Computed values

formula	symmetry	system	functional	remark	result
2H-WSe2	P63/mmc	Re on W's site, net spin 1 μB at charge 0 and 0 μB at charge -1	HSE06	-	mass-weighted displacement ΔQ between the charge states (0/-1) 2.93 amu^½ Å; largest displacement of an atom between the charge states (0/-1) 0.14 Å
ZnO (zinc(II) oxide)	-	hydrogen at an interstitial site next to a zinc monovacancy, total magnetic moment 2 μB for q = +1 and 1 μB for q = 0	HSE06	-	mass-weighted displacement ΔQ between the charge states (+1/0) 2.96 amu^½ Å; largest displacement of an atom between the charge states (+1/0) 0.23 Å
β-gallium(III) oxide	-	sulfur substitutional on oxygen, at the O site with 3 Ga neighbors (average distance 1.91 Å), spin moment 0 μB in the +2 charge state and 1 μB in the +1 charge state	HSE06	one charge is never the lowest (negative U)	mass-weighted displacement ΔQ between the charge states (+2/+1) 4.49 amu^½ Å; largest displacement of an atom between the charge states (+2/+1) 0.69 Å
α-quartz silicon dioxide	-	tin substitutional on silicon next to an aluminum substitutional on silicon, total magnetic moment 1 μB for q = 0 and 0 μB for q = -1	DD-r2SCAN	the pair isn't bound at some charges	mass-weighted displacement ΔQ between the charge states (0/-1) 2.97 amu^½ Å; largest displacement of an atom between the charge states (0/-1) 0.20 Å
3C-SiC	F-43m	Cu on Si's site, net spin 3 μB at charge 0 and 2 μB at charge -1	HSE06	the spin is unsure	mass-weighted displacement ΔQ between the charge states (0/-1) 0.84 amu^½ Å; largest displacement of an atom between the charge states (0/-1) 0.07 Å
beta-silicon nitride	P63/m	oxygen at an interstitial site next to an oxygen substitutional on nitrogen, at the N site with 3 Si neighbors (average distance 1.74 Å), spin moment 1 μB in the -2 charge state and 0 μB in the -3 charge state	DD-r2SCAN	one charge is never the lowest (negative U)	mass-weighted displacement ΔQ between the charge states (-2/-3) 5.74 amu^½ Å; largest displacement of an atom between the charge states (-2/-3) 1.07 Å
GaN (gallium(III) nitride)	-	zinc substitutional on gallium next to a lithium substitutional on gallium, total magnetic moment 2 μB for q = +1 and 1 μB for q = 0	HSE06	-	mass-weighted displacement ΔQ between the charge states (+1/0) 2.10 amu^½ Å; largest displacement of an atom between the charge states (+1/0) 0.12 Å
GaSb (gallium antimonide)	-	oxygen substitutional on antimony, total magnetic moment 0 μB for q = +1 and 1 μB for q = 0	HSE06	one charge is never the lowest (negative U)	mass-weighted displacement ΔQ between the charge states (+1/0) 5.67 amu^½ Å; largest displacement of an atom between the charge states (+1/0) 0.61 Å
Si2N2O	Cmc21	F on O's site, net spin 1 μB at charge 0 and 0 μB at charge -1, in a metastable form at charge -1	DD-r2SCAN	one charge is never the lowest (negative U)	mass-weighted displacement ΔQ between the charge states (0/-1) 2.53 amu^½ Å; largest displacement of an atom between the charge states (0/-1) 0.40 Å
V_Ga near the interface of SiO2 on the polar faces of Al0.25Ga0.75N	-	5.8 Å deep in Al0.25Ga0.75N, measured from interface 1 (metal-polar (0001) face of Al0.25Ga0.75N against SiO2), 4 N neighbours	HSE06	one site in one model; the defect moves or rebonds away from this site; includes a wider rearrangement of the stack; not converged with the cell's size; an unsure charge correction; this method missed its lab check; includes rebonding	mass-weighted displacement ΔQ between the charge states (+3/0) 11.8 amu^½ Å
GaAs (gallium(III) arsenide)	-	tungsten at an interstitial site, total magnetic moment 3 μB for q = +3 and 2 μB for q = +2	HSE06	-	mass-weighted displacement ΔQ between the charge states (+3/+2) 2.37 amu^½ Å; largest displacement of an atom between the charge states (+3/+2) 0.11 Å
α-aluminum oxide	-	oxygen monovacancy next to a lanthanum substitutional on aluminum, net magnetization 0 μB (q = +2), 1 μB (q = +1), metastable geometry for q = +1	DD-r2SCAN	-	mass-weighted displacement ΔQ between the charge states (+2/+1) 1.88 amu^½ Å; largest displacement of an atom between the charge states (+2/+1) 0.20 Å
HfZrO4 (HZO)	Pc	tantalum substitutional on hafnium, total magnetic moment 1 μB for q = 0 and 2 μB for q = -1	DD-r2SCAN	-	mass-weighted displacement ΔQ between the charge states (0/-1) 1.41 amu^½ Å; largest displacement of an atom between the charge states (0/-1) 0.15 Å
AlN (aluminum nitride)	-	antisite aluminum on the nitrogen sublattice, total magnetic moment 3 μB for q = +1 and 2 μB for q = 0	DD-r2SCAN	-	mass-weighted displacement ΔQ between the charge states (+1/0) 2.10 amu^½ Å; largest displacement of an atom between the charge states (+1/0) 0.27 Å
interstitial oxygen near the interface between amorphous HfO2 and the underlying amorphous InGa3Zn2O8	-	d = 0.1 Å from interface 2 (a-HfO2 side), Hf_1O_2 neighbour shell at q = +2, Hf_2In_1 at q = -2	HSE06	one site in one model; the glass itself may hold the carrier; this method missed its lab check; includes rebonding	mass-weighted displacement ΔQ between the charge states (+2/+1) 18.0 amu^½ Å
bixbyite indium(III) oxide	Ia-3	indium monovacancy next to a titanium substitutional on indium, at In sites with 6 O neighbors (average 2.18 Å) and 6 O neighbors (average 2.19 Å), spin moment 1 μB in the +1 charge state and 0 μB in the 0 charge state	HSE06	one charge is never the lowest (negative U)	mass-weighted displacement ΔQ between the charge states (+1/0) 3.47 amu^½ Å; largest displacement of an atom between the charge states (+1/0) 0.14 Å
monoclinic zirconium dioxide	P21/c	carbon substitutional on oxygen, O sublattice position coordinated by 3 Zr atoms, mean separation 2.09 Å, total spin magnetization 2 μB (charge state +2), 1 μB (charge state +1), metastable state of the +2 defect	HSE06	one charge is never the lowest (negative U)	mass-weighted displacement ΔQ between the charge states (+2/+1) 2.15 amu^½ Å; largest displacement of an atom between the charge states (+2/+1) 0.13 Å
ferroelectric orthorhombic hafnia	-	indium substitutional on hafnium, total magnetic moment 0 μB for q = -1 and 1 μB for q = -2	DD-r2SCAN	one charge is never the lowest (negative U)	mass-weighted displacement ΔQ between the charge states (-1/-2) 2.39 amu^½ Å; largest displacement of an atom between the charge states (-1/-2) 0.28 Å
cubic C (carbon)	Fd-3m	substitutional titanium impurity, total magnetic moment 0 μB for q = 0 and 1 μB for q = -1	HSE06	-	mass-weighted displacement ΔQ between the charge states (0/-1) 3.61 amu^½ Å; largest displacement of an atom between the charge states (0/-1) 0.48 Å
cubic Y2O3	Ia-3	Sb on Y's site, on the Y site with 6 O neighbours at a mean 2.28 Å, net spin 0 μB at charge 0 and 1 μB at charge -1, in a metastable form at charge -1	r2SCAN	one charge is never the lowest (negative U)	mass-weighted displacement ΔQ between the charge states (0/-1) 6.33 amu^½ Å; largest displacement of an atom between the charge states (0/-1) 0.51 Å
O vacancy near the o-Hf0.5Zr0.5O2(100)/a-Al2O3 interface	-	distance to interface 1 = 3.4 Å, in a-Al2O3, Al coordination number 3	HSE06	one site in one model; the defect moves or rebonds away from this site; a lower structure may be missing; this method missed its lab check; includes rebonding	mass-weighted displacement ΔQ between the charge states (+2/0) 10.8 amu^½ Å
cubic scandia	-	nitrogen substitutional on oxygen, net magnetization 1 μB (q = +4), 2 μB (q = +3), metastable geometry for q = +3	HISS	it has rearranged away from the named sites; one charge is never the lowest (negative U)	mass-weighted displacement ΔQ between the charge states (+4/+3) 2.29 amu^½ Å; largest displacement of an atom between the charge states (+4/+3) 0.17 Å
tetragonal STO	-	cobalt substitutional on titanium, net magnetization 1 μB (q = 0), 2 μB (q = -1), metastable geometry for q = -1	HSE06	the spin is unsure; a lower electronic state was found; depends on the cell's size; may include a distortion of the host itself	mass-weighted displacement ΔQ between the charge states (0/-1) 2.24 amu^½ Å; largest displacement of an atom between the charge states (0/-1) 0.22 Å
anatase TiO2	I41/amd	Fe on Ti's site, net spin 3 μB at charge +1 and 4 μB at charge 0	HISS	the same atoms are lower as another defect	mass-weighted displacement ΔQ between the charge states (+1/0) 1.48 amu^½ Å; largest displacement of an atom between the charge states (+1/0) 0.12 Å